Simulation summary

r2SCAN-D4/SMD//B3LYP-D4 gives acidic Si–N hydrolysis (cluster: SiF<sub>3</sub>-NHBH<sub>2</sub>, model for: SiBN, etchant: aq. H<sub>3</sub>O⁺) (3 further explicit waters, etchant at 1 mol/L, associative path) (remark: this method missed its lab check; probably too high, as the hydronium must stay beside the bond) a Gibbs energy of the reactant complex relative to the separated reactants (25 °C) of 33.9 kJ/mol, a Gibbs energy of the first transition state relative to the separated reactants (Si-O forms, 25 °C) of 51.1 kJ/mol, a Gibbs energy of the first intermediate relative to the separated reactants (adduct, 25 °C) of 50.9 kJ/mol, a Gibbs energy of the second transition state relative to the separated reactants (Si-O forms, 25 °C) of 89.0 kJ/mol, a Gibbs energy of the second intermediate relative to the separated reactants (adduct, 25 °C) of 72.5 kJ/mol and a Gibbs energy of the third transition state relative to the separated reactants (H transfer, 25 °C) of 71.2 kJ/mol.
PBE0-D3(BJ)//ωB97X-D3(BJ) predicts that the reactant complex of the gas-phase ligand exchange AlF3 + GeH4 → AlHF2 + GeH3F (singlet) (remark: not checked against measurements) has an enthalpy at 298 K relative to the separated reactants of -35.0 kJ/mol.
HSE06-D3(BJ)//r2SCAN+rVV10 gives the reaction OH* + H2O2 → OOH* + H2O (surface group's replacement) on bixbyite In<sub>2</sub>O<sub>3</sub>(111) ALD starting surface with 3.4 bridging hydroxyls (OH) per nm² (1.78 nm² cell) (remark: not checked against measurements) an adsorption energy before reaction (negative if bound) of -1.41 eV, a reaction energy (from the separated reactants to the separated products) of -0.32 eV, a reaction energy (from the separated reactants to the adsorbed products, before desorption) of -0.98 eV and a desorption energy of the gaseous product of 0.66 eV.
DFT (r2SCAN) predicts that an O atom (bonded to 2 In, 1 Ga and 1 Zn; 3.26 Å from the defect) at an O vacancy holding two H (charge +2; as one H on metal and a hydroxyl; the missing O was bonded to 3 In and 1 Ga; nearest metals Ga at 1.8 Å, In at 2.2 Å, In at 2.5 Å, In at 2.8 Å and In at 3.6 Å) in a-In–Ga–Zn–O with cation ratio In:Ga:Zn = 10:1:1 (remark: not checked against measurements; a learned potential made the glass; includes a lasting rearrangement of the glass; without the cell's charged background, about 0.2 eV higher per unit of positive charge; with the core hole its sign may differ) has an initial-state O 1s binding-energy shift (relative to its element's mean in the defect-free film) of 0.49 eV and an initial-state O 1s binding-energy shift (relative to the same atom without the defect) of -0.50 eV.
rev-vdW-DF2 gives Al(CH<sub>3</sub>)<sub>3</sub>* on Al<sub>3</sub>Ta(110) (Al-terminated) with 8.6 C per nm² pre-adsorbed (1.4 nm² cell) (remark: the surface itself rearranges; the layer rearranges into a lower form than its reference; an adsorbed state may be short-lived; it may split as it lands; the layer has a lower arrangement that the search missed; may include a further rebuilding of the surface) a shortest bond from adsorbate Al to surface Al of 2.65 Å, a shortest bond from adsorbate C to surface Al of 2.08 Å and a longest Al-C bond length within the adsorbate of 2.26 Å.
CCSD(T) with measured sublimation enthalpies gives the reaction Ir(MeCp)(chd)(g) + 27/2 O2(g) → Ir(s) + 12 CO2(g) + 9/2 H2(g) + 3 H2O(g) (chd: 1,3-cyclohexadiene) a reaction enthalpy at 298 K of -58.17 eV.
r2SCAN+rVV10//rev-vdW-DF2 gives HCHO* → HCO* + H* on Ru(0001) already carrying 5.9 × 10¹⁴ CH<sub>3</sub>/cm² (1.02 nm² cell) (remark: the same calculation in rev-vdW-DF2 missed its lab check on clean surfaces' barriers; an adsorbed state may be short-lived) a reverse activation barrier from the separately adsorbed products of 0.67 eV.
B3LYP-D4/C-PCM gives the transition state in the aqueous cleavage of the Si-H bond of Si(CH3)3-H (a cluster model of hydrogen-rich SiC or SiCO) by HF2⁻ (3 further explicit waters, etchant at 1 mol/L, direct path with no adduct; at this point: Si-F forms, Si-H breaks and H transfer) a Si-H distance (bond to the leaving group) of 1.860 Å, a magnitude of the imaginary frequency of 314 cm-1, a Si-F distance (forming bond) of 1.805 Å and an angle between the forming bond and the bond to the leaving group of 178 degrees.
PBEsol on HSE06 geometries gives the Ge<sub>Zr</sub>-C<sub>O</sub> associate in monoclinic zirconia (P2<sub>1</sub>/c) (charge +1, spin 1/2, on the O site with 4 Zr at a mean 2.21 Å, about C1 symmetry, nucleus: O with 3 Zr at 2.01 to 2.16 Å, 3.11 Å from the atom with the most spin) (remark: this charge is never the stable one; the sign means little, as η is near 1) a quadrupole coupling eQVzz/h of ¹⁷O of 0.23 MHz.
PBEsol on rescaled r2SCAN geometries gives a free-standing 0.61 nm diameter [111] nanowire of hafnium nitride (HfN) (Fm-3m) (20 atoms per repeat, as Hf10N10) (remark: partly reconstructed from the ideal cut; another spin state competes) a largest atomic magnetic moment of 0.17 μB, a lowest atomic magnetic moment (negative if opposed to the largest) of -0.07 μB and a net sum of the atomic magnetic moments (per 20-atom cell) of 0.80 μB.
rev-vdW-DF2 predicts that Al(dmap)I2 adsorbed on Al-terminated Ni2Al3(10-11) (dmap: 1-dimethylamino-2-propoxide) (remark: this method missed its lab check; some starts fell apart, so it may be short-lived) has an adsorption energy (negative if bound) of -2.09 eV and a formation energy (against Al(s), CH4(g), H2O(g), NH3(g), HI(g) and H2(g)) of -1.30 eV.
DFT (r2SCAN) predicts that interstitial O at the Ga core of the 90° Shockley partial in gallium arsenide (GaAs) (F-43m) (Burgers vector 1/6⟨112⟩, line along ⟨110⟩, glide plane (111), core structure: glide set, with the double-period reconstruction, one defect per 16.0 Å of line) (remark: this method missed its lab check in Si; includes the potential of a charged line, which depends on the cell) has a binding energy to the dislocation (positive if they attract, Fermi level 0.21 eV above the valence band) of 2.03 eV and a binding energy to the dislocation (positive if they attract, Fermi level 0.82 eV above the valence band) of 1.41 eV.
r2SCAN+rVV10 gives a single Cu adatom on Al(111) with Ti in a quarter of its top layer (remark: not checked against measurements; the adatom is metastable, as it's lower once it enters or rearranges the surface; the added element's arrangement is assumed) a hopping diffusion barrier in the easiest direction of 0.188 eV.
LAK on r2SCAN geometries predicts that an O atom (bonded to 3 Ga and 1 Zn; to 2 Ga and 1 Zn without the defect; 3.60 Å from the defect) at interstitial H (charge -1; as a hydroxyl; nearest metals Ga at 2.2 Å, Ga at 2.2 Å, Zn at 2.4 Å, Ga at 2.9 Å and Ga at 3.1 Å) in amorphous ternary oxide containing gallium and zinc in a mole ratio of 2 to 1 (remark: such values missed their lab check; a learned potential made the glass; metals trap two of the electrons; the sign means little, as η is near 1) has a quadrupole coupling C_Q of ¹⁷O of 1.93 MHz.
DFT (r2SCAN) gives a Ga atom (bonded to 5 O; 2.69 Å from the defect) at an O vacancy with one H 3.6 Å away (charge -1; as H on metal; the missing O was bonded to 3 In and 1 Ga; the metals nearest to the vacant site are Ga at 1.3 Å, In at 1.7 Å, In at 2.6 Å, In at 2.6 Å and In at 3.7 Å) in amorphous ternary oxide containing indium and gallium in a mole ratio of 3 to 1 (remark: such values missed their lab check; a learned potential made the glass; metals trap two of the electrons, and in HSE06 such forms are almost never as stable as charge +1; the sign means little, as η is near 1) a quadrupole coupling C_Q of ⁷¹Ga of 15.6 MHz and a field-gradient asymmetry η of 0.92.
r2SCAN+rVV10//rev-vdW-DF2 predicts that CH<sub>3</sub>CH(CH<sub>2</sub>)CH<sub>3</sub> ligand loss, Al(CH<sub>3</sub>CH(CH<sub>2</sub>)CH<sub>3</sub>)2(C5H5)(ads) → Al(CH<sub>3</sub>CH(CH<sub>2</sub>)CH<sub>3</sub>)(C5H5)(ads) + CH<sub>3</sub>CH(CH<sub>2</sub>)CH<sub>3</sub>(ads), on the Al-terminated NiAl(100) surface (remark: the same calculation in rev-vdW-DF2 missed its lab check) has an energy of the transition state relative to the gas-phase reactant of -2.45 eV.